SiO2/Si0.75Ge0.25(110) strained to Si, Si dangling bond (backed by three Si, a centre of the Pb family) with added NH2 near the interface, 0.8 Å deep in Si0.75Ge0.25, measured from interface 2 by HSE06 hybrid DFT (remark: one site in one model; shallow levels aren't counted; a lower structure may be missing; its depth differs with its charge) → thermodynamically stable charge state for all Fermi levels in the Si0.75Ge0.25 gap 0.00 e